Simulation summary

With LAK on r²SCAN geometries, we obtain for a Zn atom (bonded to 4 O; 2.94 Å from the defect) at an O vacancy holding one H (charge -1; as H on metal; the missing O was bonded to 1 Ga and 3 Zn; nearest metals Zn at 1.5 Å, Zn at 1.6 Å, Zn at 1.8 Å, Zn at 2.0 Å and Zn at 3.3 Å) in amorphous Ga-Zn mixed oxide with a molar Ga-to-Zn ratio of 1:2 (remark: such values missed their lab check; a learned potential made the glass; metals trap two of the electrons, and in HSE06 such forms are almost never as stable as charge +1) a ⁶⁷Zn quadrupole coupling constant (C_Q) of 27.4 MHz.
With ωB97X-D3(BJ), we obtain for gaseous GaCl2⁻ (singlet, anion of: gallium dichloride) an E_ZPE of 0.040 eV.
With rev-vdW-DF2 with HSE06 band edges, we obtain for the P_Ce defect in ceria (CeO2) (Fm-3m) (chemical potentials referenced to the elemental phases) (remark: not checked against measurements) a formation energy (E_F = E_g/2) of 5.38 eV and a favoured charge state with the Fermi energy at the middle of the band gap of 1 e.
With r²SCAN+rVV10//rev-vdW-DF2, we obtain for the decomposition Si3H8* → SiH3SiHSiH3* + H* over Ni-terminated δ-Ni2Si(100), indexed with b < a < c (remark: the same calculation in rev-vdW-DF2 missed its lab check; an adsorbate has partly split; the barrier may be too low, as DFT didn't follow the whole path; it probably has a faster way to split) an activation energy from the adsorbed reactant of 0.52 eV.
With DD-PBE0 on r²SCAN geometries, we obtain for an extra Al atom in amorphous SiO2 of ordinary density, built by bond switching (charge 0, mean over cells) (remark: not checked against measurements; the glass is a bond-switching model) an effective migration barrier over 10 Å, measured from the lowest site of 2.74 eV.
Calculations on gaseous CH2FO (name: fluoromethoxy radical) with ωB97M-V without VV10//ωB97X-D3(BJ) (remark: not checked against measurements) yield a static isotropic electronic polarizability α_iso of 3.13 Å^3.
Calculations on an O atom (neighbours Ga at 1.89 Å (which has 5 O), Zn at 1.91 Å (4 O), In at 2.02 Å (5 O)) in amorphous InGaZnO4 (a-InGaZnO4) (pristine, quenched model 7, 1 eV broadening, energies calibrated against the measured ZnO peak) with r²SCAN with half a core hole (remark: not checked against measurements; a learned potential made the glass) yield an O K-edge XAS peak cross-section (1st of 3 peaks) of 0.70 Mb, a X-ray absorption cross-section σ at the 2nd of 3 O K-edge peaks of 0.95 Mb and a photoabsorption cross-section σ at the 3rd of 3 O K-edge peaks of 1.03 Mb.
With HSE06 on r²SCAN geometries, we obtain for a Ga atom (neighbours O at 1.79, 1.83, 1.89 and 1.89 Å; nearest metal Ga at 3.00 Å; 4.53 Å from the defect) at an O vacancy holding one H (charge 0; as H on metal; the missing O was bonded to 2 Ga and 1 Zn; nearest metals Ga at 1.8 Å, Ga at 2.0 Å, Zn at 2.4 Å, Ga at 3.1 Å and Ga at 3.1 Å) in amorphous Ga-Zn oxide (Ga:Zn = 5:1) (remark: a learned potential made the glass; this form is never the stable one in HSE06) a site-projected s spin magnetisation (PAW sphere) of 0.003 electrons, a p-electron spin moment of the atom within its PAW sphere of 0.004 electrons and a local d spin magnetization in the PAW sphere of 0.001 electrons.
Calculations on the etch step (*O)3Si(OH) + H2O(g) → (*O)2Si(OH)2 + *OH (H2O breaking the Si-O back bond) on amorphous SiO2 carrying 2.1 O-bound trimethylsilyl groups and 2.1 OH on each square nanometer (Si center with Si-O distances of 1.60, 1.61, 1.62 and 1.65 Å before reaction, 1.65 Å bond cleaved, 1.45 nm² simulation cell) with HSE06-D3(BJ)//r²SCAN+rVV10 with a CCSD(T) cluster correction (remark: not checked against measurements; one patch of a glass that a learned potential made; one site of one small amorphous model) yield a reactant adsorption energy (negative if bound) of -0.46 eV and an E(product) − E(separated reactants) of 0.00 eV.
Calculations on gaseous GeH2FCl⁺ (doublet, cation of: chlorofluorogermane) with ωB97X-D3(BJ) yield an E_ZPE of 0.508 eV, a lowest harmonic vibrational frequency of 152 cm^-1 and a highest vibrational frequency in the harmonic approximation of 2284 cm^-1.
With ωB97M-V//ωB97X-D3(BJ), we obtain for the gas-phase ion-pair formation e⁻ + InMe2(OSiMe3) → InMe2⁺ + OSiMe3⁻ + e⁻ (remark: not checked against measurements) a 0 K thermochemical threshold energy of 7.14 eV.
With r2SCAN, we obtain for a Ga atom (bonded to 4 O at 1.82 to 1.90 Å) (the lower in coupling of 2 such) in amorphous In-Ga-Zn oxide (In:Ga:Zn = 2:3:1) (defect-free, quenched sample 1) (remark: such values missed their lab check; a learned potential made the glass) a C_Q(⁷¹Ga) of 11.5 MHz and an asymmetry η_Q of the quadrupole coupling tensor of 0.54.